First-principles data

formula & space group & case & functional & remark & result & experiment \\
\hline
tetragonal Cd$_{2}$SiS$_{4}$ & I$\bar{4}$2m, #121 & on the lattice of Hg2SiS4 & DFT-r2SCAN & - & mean nearest-neighbour (NN) spacing 2.249 Å; average distance from the Cd site to its 4 nearest neighbors 2.545 Å & - \\
tetragonal Pt$_{2}$RhSc & P4/mmm, #123 & - & PET-MAD-S 1.6 (machine-learned potential) & without LO-TO splitting & maximum zone-center phonon frequency (no LO-TO splitting) 233 cm⁻¹ & - \\
Zr2CuZn & P4/mmm & on the lattice of Zr2AuZn & DFT-r2SCAN & without LO-TO splitting & maximum zone-center phonon frequency (no LO-TO splitting) 152 cm⁻¹ & - \\
cubic Ca$_{6}$Si$_{2}$O & Fm$\bar{3}$m, #225 & - & DFT-r2SCAN & - & CBM effective mass 0.13 m_0 & - \\
tetragonal Hg$_{2}$Mg$_{3}$O$_{5}$ & I4/mmm, #139 & - & DFT-PBEsol & - & enthalpy of formation -1.67 eV per atom & - \\
orthorhombic Ga$_{3}$InSbAs$_{3}$ & Amm2, #38 & at 1 GPa & DFT-PBEsol & - & average volume per atom 25.0 A^3/atom & - \\
tetragonal SnZnP$_{2}$ & P$\bar{4}$m2, #115 & - & DFT-HSE06 & - & calculated energy band gap 1.33 eV & SnZnP2 (I-42d): band gap = 1.45 eV (298 K) \\
rhombohedral Al$_{2}$GaB$_{2}$P$_{5}$ & R3m, #160 & - & DFT-r2SCAN & - & min. optical phonon freq. at Γ (imag. as negative) 75.38 cm⁻¹; average κ$_{L}$ at room temperature 26.16 W/(m·K); phonon thermal conductivity perpendicular to the c-axis at room temperature 31.02 W/(m·K); average κ$_{L}$ at room temperature (isotopically pure) 26.75 W/(m·K) & - \\
rhombohedral BSe & R$\bar{3}$m, #166 & +1% biaxial strain in the (0001) plane & r2SCAN+rVV10 & - & strain energy per atom 2.797 meV per atom; half-trace of the in-plane stress tensor (compression negative) 2.768 GPa & - \\
rhombohedral MgSrSe$_{2}$ & R$\bar{3}$m, #166 & +0.5% biaxial strain in the (0001) plane & DFT (LDA) & - & strain energy per atom 0.356 meV per atom; half-trace of the in-plane stress tensor (compression negative) 0.515 GPa & - \\
NaTl-type AlLi & - & +1.5% biaxial strain in the (110) plane & DFT-r2SCAN & - & electronic DOS in a window of about ±0.2 eV centered on the Fermi energy 0.154 states/eV per atom; mean Fermi speed 5.381 10⁵ m/s; ħω_p (directional average) 2.598 eV; strain energy per atom 2.786 meV per atom; half-trace of the in-plane stress tensor (compression negative) 1.829 GPa & - \\
CdMgSTe & Pmm2 & - & DFT-HSE06 & - & calculated minimum direct band gap 1.926 eV & - \\
orthorhombic Ta$_{2}$O$_{5}$ & Cmmm, #65 & - & DFT-HSE06 & - & calculated energy band gap 3.64 eV & Ta2O5 (phase not stated): band gap = 4.0 eV \\
tetragonal Cr$_{2}$Ta$_{3}$ & I4/mmm, #139 & - & DFT-PBEsol & - & average volume per atom 15.0 A^3/atom & - \\
rhombohedral BiOsBa$_{2}$O$_{6}$ & R$\bar{3}$, #148 & -1.5% uniaxial strain along [1-100] & MACE-MPA-0 (machine-learned potential) & not the ground state; doubtful: the cells may differ in a second way, such as a distortion that only some of them made, so their differences needn't come from the stated change; without LO-TO splitting & maximum zone-center phonon frequency (no LO-TO splitting) 664 cm⁻¹ & - \\
tetragonal InCuPd$_{2}$ & P4/mmm, #123 & - & HSE03 & - & electronic DOS in a window of about ±0.2 eV centered on the Fermi energy 0.176 states/eV per atom; mean Fermi speed 8.438 10⁵ m/s & - \\
trigonal Cd$_{2}$NaCsAs$_{2}$ & P$\bar{3}$m1, #164 & - & DFT-r2SCAN & - & calculated energy band gap 0.38 eV & - \\
tetragonal Ir$_{3}$Zr$_{2}$Mg & P4/mmm, #123 & - & BEEF-vdW & - & electronic DOS in a window of about ±0.2 eV centered on the Fermi energy 0.515 states/eV per atom & - \\
trigonal BiTlMgCl$_{6}$ & P312, #149 & - & DFT-PBEsol & without LO-TO splitting & maximum zone-center phonon frequency (no LO-TO splitting) 271 cm⁻¹ & - \\
Ti3Co2Ga3 & P-62m & - & MACE-MPA-0 (machine-learned potential) & without LO-TO splitting & maximum zone-center phonon frequency (no LO-TO splitting) 235 cm⁻¹ & - \\
orthorhombic PbGe$_{5}$ & Imm2, #44 & - & SevenNet-0 (machine-learned potential) & without LO-TO splitting & maximum zone-center phonon frequency (no LO-TO splitting) 213 cm⁻¹ & - \\
rhombohedral PdCu$_{3}$ & R$\bar{3}$m, #166 & - & PET-OMat-S (machine-learned potential) & - & min. optical phonon freq. at Γ (imag. as negative) -45.03 cm⁻¹ & - \\
AlAsO4 & F-43m & - & PET-MAD-S 1.6 (machine-learned potential) & without LO-TO splitting & maximum zone-center phonon frequency (no LO-TO splitting) 1106 cm⁻¹ & - \\
tetragonal InSc$_{7}$N$_{8}$ & P4/mmm, #123 & - & DFT-HSE06 & - & average volume per atom 11.5 A^3/atom & - \\
hexagonal PtCaP & P6$_{3}$/mmc, #194 & - & PET-OMat-S (machine-learned potential) & - & C44 29.36 GPa; Poisson's ratio (Voigt–Reuss–Hill average) 0.326; longitudinal sound velocity v$_{l}$ (polycrystalline) 4.337 km/s; S-wave velocity of the polycrystalline material 2.206 km/s; elastic Debye temperature θ$_{D}$ 269.9 K & - \\
rhombohedral ZnCd$_{5}$SSe$_{5}$ & R3, #146 & +1% biaxial strain in the (0001) plane, other dimensions held & HSE12s & without LO-TO splitting & maximum zone-center phonon frequency (no LO-TO splitting) 263 cm⁻¹ & - \\
monoclinic Sc$_{2}$SeS$_{2}$ & Pm, #6 & - & r2SCAN+D3(BJ)-ATM & - & hole eff. mass (directional harmonic avg.) 0.420 m_0; maximum phonon frequency at Γ (simulation cell) 371.0 cm⁻¹; formation energy referenced to the P21/m phases of Sc$_{2}$Se$_{3}$ and Sc$_{2}$S$_{3}$ 5.379 meV per atom & - \\
hexagonal InMo$_{2}$C & P$\bar{6}$m2, #187 & - & mBEEF & - & electronic DOS in a window of about ±0.2 eV centered on the Fermi energy 0.530 states/eV per atom; mean Fermi speed 3.969 10⁵ m/s & - \\
orthorhombic BiIn$_{2}$PO$_{8}$ & Immm, #71 & - & MACE-MPA-0+D3(BJ) (machine-learned potential) & - & maximum phonon frequency at Γ (simulation cell) 735.4 cm⁻¹ & - \\
trigonal BiMgCsBr$_{6}$ & P312, #149 & - & SevenNet-0 (machine-learned potential) & - & average volume per atom 42.0 A^3/atom & - \\
Y2Fe4SnSi3 & Amm2 & - & DFT-HSE06 & - & electronic DOS in a window of about ±0.2 eV centered on the Fermi energy 0.241 states/eV per atom; near-E$_{F}$ spin polarization -23.78 %; maximum local spin moment 3.091 μB & - \\
trigonal Zn$_{3}$Cd$_{3}$SeTe$_{5}$ & P3m1, #156 & at 2 GPa & DFT-HSE06 & - & average volume per atom 29.8 A^3/atom & - \\